Experiment gives CdIn2Se4 (tetragonal pseudocubic, P-42m) a density of 5.54 g/cm³. When spinel CdIn2Se4 (space group Fd-3m) is calculated with PBEsol, the density is 5.923 g/cm³, the mean distance to the nearest neighbour is 2.674 Å, the lattice constant a is 11.38 Å and the mean distance from the In site to its 6 nearest neighbours is 2.746 Å.
We ran PET-OMat-S (machine-learned potential) on trigonal ordered HgS₀.₅Se₀.₅ (space group P3m1) and found that its volume is 28.9 Å³/atom.
We ran CHGNet 0.3.0 (machine-learned potential) on Cd5ZnO6 (space group P-3m1) (+4.5% biaxial strain in the (0001) plane) and found that its volume is 13.5 Å³/atom.
When Sn (space group P4/nmm) (-2% uniaxial strain along [001]) is calculated with LDA, the density of states within about 0.4 eV of the Fermi level is 0.546 states/eV per atom, the energy relative to the unstrained cell is -0.641 meV/atom and the uniaxial stress, positive in tension is -3.863 GPa.
When hexagonal MoReS₄ (space group P6̄m2) is calculated with LDA, the density of states within about 0.2 eV of the Fermi level is 0.563 states/eV per atom.
When WMoS4 (space group Pmma) is calculated with optB88-vdW, the volume is 18.5 Å³/atom.
When rhombohedral TmNdV₄Fe₁₃ (space group R3m) is calculated with PBE, the formation energy is -0.03 eV/atom.
When PtAg2H2 (space group Immm) (+1.5% uniaxial strain along [010]) is calculated with revTPSS, the density of states within about 0.2 eV of the Fermi level is 0.132 states/eV per atom.
When Fe5Co4Pd (space group P4/mmm) is calculated with EAM (force field) (remark: doubtful: it relaxed to a cell whose proportions differ from the given one's by over 8%), the shear modulus (Hill average) is 62.03 GPa, the Young's modulus (Hill average) is 167.1 GPa, the elastic constant C11 is 223.2 GPa, the elastic constant C12 is 168.3 GPa, the elastic constant C13 is 167.5 GPa and the elastic constant C33 is 195.1 GPa.
We ran PBE on monoclinic ScYSi₂O₇ (space group C2) and found that its computed band gap is 4.64 eV.
When monoclinic InBNAs (space group Cm) is calculated with rev-vdW-DF2, the computed band gap is 0.00 eV.
We ran r²SCAN on trigonal Ga₂AlPAs₂ (space group P3m1) ((112̄0) in-plane biaxial strain of +0.75%) and found that its static dielectric constant is 11.9.
We ran MACE-MPA-0 (machine-learned potential) on tetragonal CuGaTi₂S₆ (space group P4/mmm) and found that its lowest optical phonon at the zone centre (negative if imaginary) is -144.0 cm⁻¹.
When trigonal Cd₂ZnSeTe₂ (space group P3m1) ((101̄0) in-plane biaxial strain of +1.6%) is calculated with Stillinger-Weber (force field), the volume is 30.3 Å³/atom.
We ran mBJ on tetragonal CsLiZnF₄ (space group P4/mmm) and found that its electron effective mass is 0.66 m_e.
Experimentally, LuV2Fe10 (ThMn12 type, I4/mmm) has a saturation moment per atom of 1.19 μB (4.2 K). When orthorhombic LuV₂Fe₁₀ (space group Immm) is calculated with PBE, the magnetic moment is 1.27 μB/atom.